Relaxed structures from a DFT study of these cases:
- the C-N pair (interstitial C and interstitial N) in Rh (Fm-3m); 108-site supercell
- interstitial C in Rh (Fm-3m); 108-site supercell
- interstitial N in Rh (Fm-3m); 108-site supercell

They can include metastable forms, forms that only their symmetry keeps from distorting, and reference structures, such as a clean host or a free molecule. Many lattices were held, and may come from another functional. Learned potentials proposed many of the starting structures, and made any amorphous part.

A supercell with interstitial C and interstitial N (1 C, 1 N and 108 Rh atoms), relaxed in r2SCAN:
110
Lattice="0 -11.4155 0 -11.4155 0 0 0 0 -11.4155" pbc="T T T"
Rh -9.494 -9.619 -11.396
Rh -5.698 -9.533 -11.413
Rh -1.939 -9.548 -11.382
Rh -7.476 -7.61 -11.41
Rh -3.817 -7.61 -11.396
Rh -5.698 -5.687 -11.413
Rh -1.939 -5.673 -11.382
Rh -9.494 -5.601 -11.396
Rh -3.811 -3.797 -11.413
Rh -0.012 -3.792 -11.403
Rh -9.51 -1.903 -11.413
Rh -1.903 -1.903 -11.411
Rh -3.811 -0.008 -11.413
Rh -0.012 -0.013 -11.403
N -9.439 -7.61 -11.341
Rh -0.084 -7.61 -11.335
Rh -0.037 -9.552 -9.475
Rh -7.575 -9.547 -9.478
Rh -3.812 -9.523 -9.5
Rh -5.697 -7.61 -9.495
Rh -1.93 -7.61 -9.488
Rh -7.575 -5.674 -9.478
Rh -3.812 -5.698 -9.5
Rh -0.037 -5.669 -9.475
Rh -9.512 -3.792 -9.498
Rh -5.702 -3.793 -9.509
Rh -1.914 -3.79 -9.503
Rh -7.606 -1.903 -9.509
Rh -3.809 -1.903 -9.512
Rh -0.006 -1.903 -9.51
Rh -9.512 -0.013 -9.498
Rh -5.702 -0.012 -9.509
Rh -1.914 -0.016 -9.503
Rh -9.507 -7.61 -9.378
Rh -9.51 -9.533 -7.601
Rh -5.7 -9.516 -7.602
Rh -1.915 -9.521 -7.602
Rh -7.592 -7.61 -7.6
Rh -3.809 -7.61 -7.607
Rh -0.018 -7.61 -7.596
Rh -9.51 -5.687 -7.601
Rh -5.7 -5.705 -7.602
Rh -1.915 -5.7 -7.602
Rh -7.606 -3.793 -7.604
Rh -3.809 -3.798 -7.606
Rh -0.002 -3.794 -7.603
Rh -9.515 -1.903 -7.612
Rh -5.706 -1.903 -7.609
Rh -1.905 -1.903 -7.607
Rh -7.606 -0.012 -7.604
Rh -3.809 -0.008 -7.606
Rh -0.002 -0.011 -7.603
Rh -7.597 -9.523 -5.715
Rh -3.811 -9.516 -5.714
Rh -0.005 -9.536 -5.716
Rh -9.494 -7.61 -5.72
Rh -5.705 -7.61 -5.711
Rh -1.919 -7.61 -5.716
Rh -7.597 -5.698 -5.715
Rh -3.811 -5.705 -5.714
Rh -0.005 -5.685 -5.716
Rh -9.51 -3.797 -5.714
Rh -5.704 -3.798 -5.712
Rh -1.908 -3.794 -5.713
Rh -11.413 -1.903 -5.708
Rh -7.61 -1.903 -5.711
Rh -3.807 -1.903 -5.71
Rh -9.51 -0.008 -5.714
Rh -5.704 -0.008 -5.712
Rh -1.908 -0.011 -5.713
Rh -0.006 -7.61 -3.935
Rh -9.479 -9.548 -3.842
Rh -5.699 -9.521 -3.818
Rh -1.935 -9.544 -3.837
Rh -7.585 -7.61 -3.833
Rh -3.813 -7.61 -3.821
Rh -9.479 -5.673 -3.842
Rh -5.699 -5.7 -3.818
Rh -1.935 -5.676 -3.837
Rh -7.601 -3.79 -3.816
Rh -3.811 -3.794 -3.811
Rh -0.001 -3.792 -3.823
Rh -9.509 -1.903 -3.806
Rh -5.705 -1.903 -3.808
Rh -1.907 -1.903 -3.81
Rh -7.601 -0.016 -3.816
Rh -3.811 -0.011 -3.811
Rh -0.001 -0.013 -3.823
Rh -9.432 -7.61 -1.987
C -0.063 -7.61 -1.966
Rh -7.572 -9.552 -1.94
Rh -0.02 -9.617 -1.923
Rh -3.813 -9.536 -1.907
Rh -5.694 -7.61 -1.921
Rh -2.033 -7.61 -1.909
Rh -7.572 -5.669 -1.94
Rh -3.813 -5.685 -1.907
Rh -0.02 -5.604 -1.923
Rh -9.5 -3.792 -1.915
Rh -5.701 -3.794 -1.905
Rh -1.92 -3.792 -1.903
Rh -7.607 -1.903 -1.909
Rh -3.806 -1.903 -1.901
Rh -0.004 -1.903 -1.907
Rh -9.5 -0.013 -1.915
Rh -5.701 -0.011 -1.905
Rh -1.92 -0.013 -1.903
Rh -7.595 -3.792 0.001
Rh -5.71 -1.903 -0.002
Rh -7.595 -0.013 0.001

A supercell with interstitial C and interstitial N (1 C, 1 N and 108 Rh atoms), relaxed in r2SCAN:
110
Lattice="0 -11.4155 0 -11.4155 0 0 0 0 -11.4155" pbc="T T T"
Rh 0 -11.412 -11.367
Rh -9.479 -9.539 -11.381
Rh -5.708 -9.515 -11.413
Rh -1.937 -9.539 -11.381
Rh -7.595 -7.616 -11.4
Rh -3.82 -7.616 -11.4
Rh -9.457 -5.711 -11.36
Rh -5.708 -5.709 -11.407
Rh -1.958 -5.711 -11.36
Rh -7.596 -3.8 -11.402
Rh -3.819 -3.8 -11.402
Rh -9.478 -1.873 -11.38
Rh -5.708 -1.9 -11.411
Rh -1.938 -1.873 -11.38
Rh -7.592 0.001 -11.411
Rh -3.823 0.001 -11.411
Rh 0 -7.623 -11.311
Rh 0 -3.796 -11.312
Rh -7.599 -9.516 -9.502
Rh -3.816 -9.516 -9.502
Rh 0 -9.518 -9.502
Rh -9.497 -7.616 -9.498
Rh -5.708 -7.615 -9.507
Rh -1.918 -7.616 -9.498
Rh -7.595 -5.707 -9.497
Rh -3.821 -5.707 -9.497
Rh 0 -5.706 -9.499
Rh -9.499 -3.8 -9.499
Rh -5.708 -3.802 -9.51
Rh -1.916 -3.8 -9.499
Rh -7.6 -1.901 -9.502
Rh -3.816 -1.901 -9.502
Rh 0 -1.898 -9.502
Rh -9.508 0.001 -9.495
Rh -5.708 0 -9.508
Rh -1.907 0.001 -9.495
Rh -9.51 -9.515 -7.61
Rh -5.708 -9.515 -7.61
Rh -1.905 -9.515 -7.61
Rh -7.605 -7.615 -7.61
Rh -3.811 -7.615 -7.61
Rh 0 -7.606 -7.61
Rh -9.504 -5.709 -7.61
Rh -5.708 -5.708 -7.61
Rh -1.911 -5.709 -7.61
Rh -7.607 -3.802 -7.61
Rh -3.808 -3.802 -7.61
Rh 0 -3.808 -7.61
Rh -9.508 -1.9 -7.61
Rh -5.708 -1.903 -7.61
Rh -1.907 -1.9 -7.61
Rh -7.606 0 -7.61
Rh -3.81 0 -7.61
Rh 0 -0.003 -7.61
Rh -7.599 -9.516 -5.719
Rh -3.816 -9.516 -5.719
Rh 0 -9.518 -5.718
Rh -9.497 -7.616 -5.723
Rh -5.708 -7.615 -5.713
Rh -1.918 -7.616 -5.723
Rh -7.595 -5.707 -5.723
Rh -3.821 -5.707 -5.723
Rh 0 -5.706 -5.721
Rh -9.499 -3.8 -5.722
Rh -5.708 -3.802 -5.711
Rh -1.916 -3.8 -5.722
Rh -7.6 -1.901 -5.719
Rh -3.816 -1.901 -5.719
Rh 0 -1.898 -5.719
Rh -9.508 0.001 -5.726
Rh -5.708 0 -5.712
Rh -1.907 0.001 -5.726
Rh 0 -11.412 -3.853
Rh 0 -7.623 -3.909
Rh -9.457 -5.711 -3.861
Rh -1.958 -5.711 -3.861
Rh 0 -3.796 -3.909
Rh -9.479 -9.539 -3.839
Rh -5.708 -9.515 -3.808
Rh -1.937 -9.539 -3.839
Rh -7.595 -7.616 -3.821
Rh -3.82 -7.616 -3.821
Rh -5.708 -5.709 -3.814
Rh -7.596 -3.8 -3.819
Rh -3.819 -3.8 -3.819
Rh -9.478 -1.873 -3.841
Rh -5.708 -1.9 -3.81
Rh -1.938 -1.873 -3.841
Rh -7.592 0.001 -3.81
Rh -3.823 0.001 -3.81
Rh -9.465 -11.412 -1.903
Rh -1.951 -11.412 -1.903
Rh 0 -9.659 -1.903
Rh -7.6 -9.518 -1.903
Rh -3.816 -9.518 -1.903
C 0 -7.719 -1.903
Rh -9.409 -7.623 -1.903
Rh -5.708 -7.606 -1.903
Rh -2.007 -7.623 -1.903
Rh -7.597 -5.706 -1.903
Rh -3.819 -5.706 -1.903
Rh 0 -5.716 -1.903
Rh -9.409 -3.796 -1.903
Rh -5.708 -3.808 -1.903
Rh -2.006 -3.796 -1.903
N 0 -3.669 -1.903
Rh -7.599 -1.898 -1.903
Rh -3.816 -1.898 -1.903
Rh 0 -1.74 -1.903
Rh -5.708 -0.003 -1.903

A supercell with interstitial C and interstitial N (1 C, 1 N and 108 Rh atoms), relaxed in r2SCAN:
110
Lattice="0 -11.4155 0 -11.4155 0 0 0 0 -11.4155" pbc="T T T"
Rh -9.482 -9.53 -11.377
Rh -5.699 -9.516 -11.403
Rh -1.938 -9.541 -11.38
Rh -7.598 -7.602 -11.393
Rh -3.812 -7.608 -11.4
Rh -9.484 -5.681 -11.389
Rh -5.703 -5.704 -11.408
Rh -1.933 -5.682 -11.385
Rh -7.6 -3.806 -11.404
Rh -3.812 -3.803 -11.41
Rh -0.001 -3.806 -11.394
Rh -9.509 -1.915 -11.4
Rh -5.701 -1.905 -11.408
Rh -1.915 -1.906 -11.404
Rh -7.59 -0.008 -11.401
Rh -3.812 -0.008 -11.413
Rh -0.011 -0.011 -11.39
Rh 0.001 -7.606 -11.314
Rh -7.597 -9.509 -9.505
Rh -3.812 -9.518 -9.506
Rh -0.005 -9.52 -9.506
Rh -9.499 -7.612 -9.505
Rh -5.703 -7.607 -9.512
Rh -1.918 -7.608 -9.506
Rh -11.412 -5.696 -9.506
Rh -7.605 -5.705 -9.506
Rh -3.811 -5.705 -9.507
Rh -9.51 -3.797 -9.505
Rh -5.705 -3.806 -9.51
Rh -1.908 -3.803 -9.506
Rh -7.602 -1.908 -9.508
Rh -3.808 -1.902 -9.51
Rh -0.006 -1.909 -9.511
Rh -9.51 -0.007 -9.505
Rh -5.708 -0.003 -9.509
Rh -1.905 -0.008 -9.506
Rh -9.509 -9.505 -7.618
Rh -5.7 -9.51 -7.618
Rh -1.915 -9.516 -7.619
Rh -7.607 -7.601 -7.619
Rh -3.806 -7.607 -7.615
Rh -0.002 -7.602 -7.619
Rh -9.508 -5.703 -7.61
Rh -5.704 -5.708 -7.614
Rh -1.91 -5.704 -7.615
Rh -7.606 -3.809 -7.618
Rh -3.808 -3.806 -7.613
Rh -0.002 -3.812 -7.619
Rh -9.516 -1.913 -7.618
Rh -5.701 -1.905 -7.617
Rh -1.91 -1.905 -7.618
Rh -7.596 -0.002 -7.618
Rh -3.81 -0.003 -7.61
Rh -0.012 0 -7.619
Rh -9.513 -0.004 -5.813
Rh -7.573 -9.482 -5.746
Rh -3.813 -9.509 -5.721
Rh -0.034 -9.494 -5.748
Rh -9.501 -7.598 -5.731
Rh -5.699 -7.601 -5.711
Rh -1.925 -7.602 -5.72
Rh -7.598 -5.703 -5.72
Rh -3.812 -5.705 -5.713
Rh -0.006 -5.694 -5.724
Rh -9.512 -3.806 -5.727
Rh -5.7 -3.809 -5.712
Rh -1.914 -3.806 -5.718
Rh -7.578 -1.931 -5.74
Rh -3.81 -1.908 -5.716
Rh -0.032 -1.932 -5.739
Rh -5.701 -0.002 -5.722
Rh -1.917 -0.008 -5.728
Rh -0.01 -7.6 -3.91
Rh -5.7 -9.505 -3.809
Rh -1.941 -9.53 -3.836
Rh -9.481 -9.428 -3.837
Rh -7.587 -7.598 -3.817
Rh -3.813 -7.612 -3.819
Rh -9.483 -5.679 -3.835
Rh -5.708 -5.703 -3.81
Rh -1.929 -5.681 -3.834
Rh -7.591 -3.806 -3.807
Rh -3.813 -3.797 -3.808
Rh -0.014 -3.806 -3.819
Rh -9.511 -2.006 -3.807
Rh -5.7 -1.913 -3.802
Rh -1.918 -1.915 -3.81
N -9.517 -0.006 -3.801
Rh -7.506 -0.004 -3.805
Rh -3.813 -0.007 -3.808
Rh -0.109 -0.01 -3.817
Rh -0.031 -9.594 -1.872
Rh -7.57 -9.494 -1.869
Rh -3.812 -9.52 -1.897
C -11.413 -7.604 -1.905
Rh -9.408 -7.6 -1.892
Rh -5.699 -7.602 -1.9
Rh -2.004 -7.606 -1.903
Rh -7.594 -5.694 -1.897
Rh -3.812 -5.696 -1.906
Rh -0.003 -5.608 -1.899
Rh -9.499 -3.806 -1.889
Rh -5.699 -3.812 -1.9
Rh -1.924 -3.806 -1.902
Rh -7.579 -1.932 -1.871
Rh -3.807 -1.909 -1.896
Rh -0.032 -1.932 -1.871
Rh -5.699 0 -1.89
Rh -1.928 -0.011 -1.892
Rh -9.501 -0.01 -1.794
